Computed values

According to DFT (LDA), Cs$_3$K$_2$AuBi$_2$ (space group R-3m) (applied [0001]–[11-20] shear of +5.4%) has a calculated smallest direct gap of 0.681 eV. At the hybrid DFT (HSE06) level, Ag2CdSiS2Se2 (space group C2) (+1.6% uniaxial strain along [010], other dimensions held) shows a calculated smallest direct gap of 1.820 eV, a hole mass (harmonic mean over directions) of 1.036 m_e, an energy relative to the unstrained cell of 1.113 meV/atom and a uniaxial stress, positive in tension of 1.105 GPa. According to LDA (VWN), pyrite-type PtN$_2$ has a calculated smallest direct gap of 1.923 eV. According to DFT-PBEsol, BeSc$_2$SiN$_4$ (space group I-42m) has a calculated smallest direct gap of 2.481 eV. At the DSH level, MgSn$_2$O$_3$ (space group C2/m) ((001) plane strained biaxially by -3%) shows a calculated smallest direct gap of 2.827 eV. According to hybrid DFT (HSE06), Ca$_2$AgBiTe$_4$ (space group P2/m) has a calculated smallest direct gap of 1.119 eV. At the rVV10 level, bcc Ar (space group Im-3m) shows a calculated smallest direct gap of 8.296 eV. In the lab, Ar (solid, Fm-3m) shows a band gap of 14.16 eV. At the DFT (LDA) level, BaMgYTaO$_6$ (space group F-43m) shows a calculated smallest direct gap of 3.042 eV. According to mBJ, wolframite-type MgWO4 (space group P2/c) (+1.5% uniaxial strain along [100], other dimensions held) has a calculated smallest direct gap of 4.571 eV. In the lab, unstrained MgWO4 (wolframite, P2/c) shows a band gap of 4.06 eV (direct, optical absorption). At the HSE06+D3(BJ) level, C$_6$H$_4$ClP$_3$ (space group P-1) shows a calculated smallest direct gap of 1.299 eV. According to MN15, Bi2Ge2O7 (space group C2/m) has a calculated smallest direct gap of 4.840 eV and a median energy of the optical transitions of 10.20 eV. At the LC-ωPBE level, Bi$_2$TaPO$_8$ (space group P2/c) shows a calculated smallest direct gap of 10.39 eV. According to r2SCANh, Pb$_2$CdSeO$_6$ (space group Fm-3m) has a calculated smallest direct gap of 2.085 eV. At the DD-PBE0 level, HfTeHI (space group R3m) shows a calculated smallest direct gap of 2.578 eV. According to DD-RSH-CAM, Cs$_2$LiInCl$_6$ (space group Fm-3m) has a calculated smallest direct gap of 5.964 eV. According to DD-RSH-CAM, PbAg$_2$GeO$_4$ (space group I222) has a calculated smallest direct gap of 2.994 eV. At the hybrid DFT (HSE06) level, CdSn$_3$S$_4$ (space group R-3m) (in the unit cell of CdSn$_3$Se$_4$) shows a calculated smallest direct gap of 0.608 eV. At the hybrid DFT (HSE06) level, wurtzite-stannite Cu$_2$ZnSiS$_4$ (uniaxially strained by -0.75% along [001]) shows a calculated smallest direct gap of 2.716 eV and a median energy of the optical transitions of 7.403 eV. Experimentally, unstrained Cu2ZnSiS4 (wurtz-stannite, Pmn21) has a smallest direct gap of 3.48 eV (single crystal, E parallel to c, extrapolated to 0 K, piezoreflectance). At the DD-RSH-CAM+SOC level, Al2Ga4SbPAs4 (space group Cm) shows a calculated smallest direct gap of 1.301 eV. According to HSE06+D3, C$_9$H$_6$AuClN$_3$PS$_3$ (space group P-1) (2 GPa) has a calculated smallest direct gap of 3.901 eV and a hole mass (harmonic mean over directions) of 1.654 m_e. At the GW (G0W0 from PBEsol) level, layered hexagonal MgMoN$_2$ ((0001) plane strained biaxially by +1.5%) shows a calculated smallest direct gap of 2.033 eV. At the r2SCAN-L level, zircon-type HfSiO$_4$ ((001) plane strained biaxially by +0.5%) shows a calculated smallest direct gap of 5.899 eV. According to MS0, PtSi$_2$O$_4$ (space group P2$_1$/c) (uniaxially strained by -3% along [100]) has a calculated smallest direct gap of 1.473 eV. According to DD-RSH-CAM, In$_6$WO$_{12}$ (space group R-3) (+2.4% biaxial (10-10) strain at constant perpendicular cell length) has a calculated smallest direct gap of 4.077 eV.